- LiLa4AuO8 in No. 65, substitutional barium on the lanthanum site (Ba_La) (site 2 of 2), 1/8 substitution: PBEsol (remark: doubtful) net spin moment of the cell 0.995 μB
- YSi2NbO8 in No. 82, substitutional aluminum on the silicon site (Al_Si) (site 2 of 2), 1/4 substitution: PBEsol net spin moment of the cell 1 μB, largest spin moment on one atom 0.116 μB
- CaF2 in Fm-3m, S substituting for F, 1 in 32: r²SCAN+rVV10 net spin moment of the cell 1 μB, largest spin moment on one atom 0.603 μB
- ThOSe in P4/nmm, neutral Se vacancy, 24-atom cell: r2SCAN (remark: doubtful) net spin moment of the cell 0.222 μB, largest spin moment on one atom 0.007 μB
- 4H-germanium, substitutional indium (In_Ge) (site 1 of 2), with 12.5% indium: r2SCAN (remark: doubtful) net spin moment of the cell 0.237 μB, largest spin moment on one atom 0.089 μB
- IGZO (InGaZnO4) in No. 160, neutral vacancy on the zinc sublattice (V_Zn), supercell of 28 atoms: PBE+D3 net spin moment of the cell 2 μB, largest spin moment on one atom 0.500 μB
- InGa3N4 in No. 186, neutral gallium self-interstitial (Ga_i), supercell of 48 atoms: PBEsol (remark: doubtful) net spin moment of the cell 0.481 μB, largest spin moment on one atom 0.041 μB
- GaAl3O6 in No. 146, substitutional lead on the aluminum site (Pb_Al) (site 2 of 3), 1/12 substitution: PBEsol net spin moment of the cell 0.993 μB, largest spin moment on one atom 0.270 μB
- 2H-copper indium oxide, neutral copper-on-indium antisite defect (Cu_In), supercell of 32 atoms: r²SCANh+D4 net spin moment of the cell 2 μB, largest spin moment on one atom 0.868 μB
- boron arsenide (BAs), neutral vacancy on the boron sublattice (V_B) in a sheet, supercell of 32 atoms: PBEsol (remark: doubtful: the moment doesn't fit the electron count, so bands are partly filled on this k-mesh) net spin moment of the cell 1.183 μB, largest spin moment on one atom 0.120 μB
- lithium aluminum hexahydride (Li3AlH6) in No. 148, substitutional mercury on the aluminum site (Hg_Al) (site 2 of 2), 1/4 substitution: r2SCAN net spin moment of the cell 1 μB, largest spin moment on one atom 0.111 μB
- CdZnTe2 in P-4m2, neutral Cd vacancy, 32-atom cell: PBEsol (remark: doubtful: the moment doesn't fit the electron count, so bands are partly filled on this k-mesh) net spin moment of the cell 0.617 μB, largest spin moment on one atom 0.038 μB
- MgZnO2 in R-3m, neutral Zn vacancy, under -3% of biaxial strain in the (0001) plane ({111} on the underlying cubic axes), 28-atom cell: r2SCAN (remark: doubtful: the moment doesn't fit the electron count, so bands are partly filled on this k-mesh) net spin moment of the cell 1.696 μB, largest spin moment on one atom 0.112 μB
- InAl3O6 in R3, neutral Al vacancy (site 2 of 3), 40-atom cell: r2SCAN net spin moment of the cell 3 μB, largest spin moment on one atom 0.526 μB
- CsLi3S2 in No. 164, substitutional arsenic on the sulfur site (As_S), 1/12 substitution: PBEsol net spin moment of the cell 1.001 μB, largest spin moment on one atom 0.330 μB
- CdZnSiO4 in I212121, neutral Cd vacancy, 28-atom cell: PBE net spin moment of the cell 2 μB, largest spin moment on one atom 0.249 μB
- SnGeO4 in No. 65, neutral vacancy on the germanium sublattice (V_Ge), supercell of 24 atoms: optB86b-vdW net spin moment of the cell 3.984 μB, largest spin moment on one atom 0.473 μB
- Mg3STe2 in No. 156, substitutional arsenic on the tellurium site (As_Te) (site 1 of 2), 1/8 substitution: PBEsol (remark: doubtful: the moment doesn't fit the electron count, so bands are partly filled on this k-mesh) net spin moment of the cell 0.556 μB, largest spin moment on one atom 0.147 μB
- Hf2ZrTiO8 in Pm, neutral Hf vacancy (site 1 of 2), 24-atom cell: PBEsol+U (remark: doubtful: the moment doesn't fit the electron count, so bands are partly filled on this k-mesh) net spin moment of the cell 3.05 μB, largest spin moment on one atom 0.633 μB
- CrHfCN in No. 8, substitutional germanium on the carbon site (Ge_C), 1/8 substitution: PBE net spin moment of the cell 1.982 μB, largest spin moment on one atom 1.938 μB
- willemite-II silicon nitride in No. 220, substitutional gallium on the silicon site (Ga_Si), 1/12 substitution: PBEsol (remark: doubtful) net spin moment of the cell 1 μB
- SnTi2S6 in P-3m1, Bi substituting for S (site 1 of 3), 16.7% Bi: PBE0 (remark: doubtful) net spin moment of the cell 0.120 μB, largest spin moment on one atom 0.110 μB
- NaInSe2 in No. 166, substitutional phosphorus on the selenium site (P_Se), 1/14 substitution: PBEsol net spin moment of the cell 0.995 μB, largest spin moment on one atom 0.105 μB
- LaYP2O8 in No. 119, substitutional germanium on the phosphorus site (Ge_P) (site 1 of 2), with 16.7% germanium: LDA (remark: doubtful: the moment doesn't fit the electron count, so bands are partly filled on this k-mesh) net spin moment of the cell 0.841 μB, largest spin moment on one atom 0.128 μB
- GeSi3O8 in No. 5, substitutional gallium on the silicon site (Ga_Si) (site 1 of 2), 1/12 substitution: optB88-vdW net spin moment of the cell 1 μB, largest spin moment on one atom 0.192 μB
- LuBi2O4Cl in No. 123, substitutional titanium on the bismuth site (Ti_Bi), with 12.5% titanium: PBE net spin moment of the cell 0.999 μB, largest spin moment on one atom 0.472 μB
- Mg2CdZnO4 in No. 25, neutral vacancy on the zinc sublattice (V_Zn), supercell of 32 atoms: LDA (remark: doubtful: the moment doesn't fit the electron count, so bands are partly filled on this k-mesh) net spin moment of the cell 0.906 μB, largest spin moment on one atom 0.149 μB
- La2TaNbO8 in P2, neutral La vacancy (site 2 of 2), 24-atom cell: AM05 net spin moment of the cell 3 μB, largest spin moment on one atom 0.468 μB
- EuIn2As2 in No. 194, neutral indium self-interstitial (In_i), supercell of 30 atoms: PBEsol net spin moment of the cell 41.49 μB, largest spin moment on one atom 6.739 μB
- K4I3Cl in No. 221, substitutional tellurium on the chlorine site (Te_Cl), 1/4 substitution: PBE+D3 net spin moment of the cell 1 μB, largest spin moment on one atom 0.833 μB
- Ti2Pt2GeSi in No. 115, substitutional arsenic on the germanium site (As_Ge), 1/4 substitution: PBE (remark: doubtful) net spin moment of the cell 0.198 μB, largest spin moment on one atom 0.028 μB
- InGaS2 in No. 164, substitutional arsenic on the sulfur site (As_S) (next to 3 Ga), with 6.25% arsenic: PBE+D3(BJ) (remark: doubtful: the moment doesn't fit the electron count, so bands are partly filled on this k-mesh) net spin moment of the cell 0.562 μB, largest spin moment on one atom 0.100 μB